Simulation summary

Formula & System & Method & Remark & Result \\
\hline
CH3F* on tetragonal MoSi2(110) (Mo/Si termination) & - & rev-vdW-DF2 & - & adsorption-induced change in zero-point energy 0.03 eV; net Bader charge of the adsorbate -0.03 e; work function change upon adsorption at one adsorbate per 1.25 nm² -0.55 eV; maximum harmonic vibrational wavenumber of the adsorbate 3067 cm⁻¹ \\
adsorbed cyclo[CH2CH2CH2CH2CHCH] on C54-phase TiSi2(111) (Si termination) & - & rev-vdW-DF2 & - & adsorption-induced change in zero-point energy 0.02 eV; net Bader charge of the adsorbate -1.19 e; work function change upon adsorption at one adsorbate per 1.36 nm² -0.47 eV; maximum harmonic vibrational wavenumber of the adsorbate 2968 cm⁻¹ \\
CH3Cl/TaSi2(10-12) (Si-terminated) & - & rev-vdW-DF2 & - & adsorption-induced change in zero-point energy 0.03 eV; net Bader charge of the adsorbate -0.03 e; work function change upon adsorption at one adsorbate per 1.53 nm² -0.51 eV; maximum harmonic vibrational wavenumber of the adsorbate 3086 cm⁻¹ \\
Ru(dmbd)(CO)3 adsorbed on Ru(0001) & dmbd: 2,3-dimethylbutadiene & rev-vdW-DF2 & a ligand is bound by another atom than usual; some starts fell apart, so it may be short-lived & adsorption-induced change in zero-point energy -0.09 eV; net Bader charge of the adsorbate -1.08 e; work function change upon adsorption at one adsorbate per 1.59 nm² -0.38 eV; maximum harmonic vibrational wavenumber of the adsorbate 3132 cm⁻¹ \\
surface-bound HF on PtSi (011) in the b < a < c axis setting, Si-terminated & - & rev-vdW-DF2 & - & adsorption-induced change in zero-point energy 0.03 eV; net Bader charge of the adsorbate -0.08 e; work function change upon adsorption at one adsorbate per 1.58 nm² 0.31 eV; maximum harmonic vibrational wavenumber of the adsorbate 3560 cm⁻¹ \\
N2/Mo(321) adsorption system & - & rev-vdW-DF2 & - & adsorption-induced change in zero-point energy 0.04 eV; net Bader charge of the adsorbate -1.59 e; work function change upon adsorption at one adsorbate per 1.11 nm² 0.08 eV; maximum harmonic vibrational wavenumber of the adsorbate 824 cm⁻¹ \\
CH3CH2CH3 adsorbed on Rh(211) & - & rev-vdW-DF2 & - & adsorption-induced change in zero-point energy -0.02 eV; net Bader charge of the adsorbate 0.06 e; work function change upon adsorption at one adsorbate per 1.07 nm² -0.79 eV; maximum harmonic vibrational wavenumber of the adsorbate 3002 cm⁻¹ \\
Si-terminated HfSi(210) (lattice constants b < c < a) with adsorbed N2 & - & rev-vdW-DF2 & - & adsorption-induced change in zero-point energy 0.04 eV; net Bader charge of the adsorbate -0.23 e; work function change upon adsorption at one adsorbate per 1.07 nm² 0.07 eV; maximum harmonic vibrational wavenumber of the adsorbate 2158 cm⁻¹ \\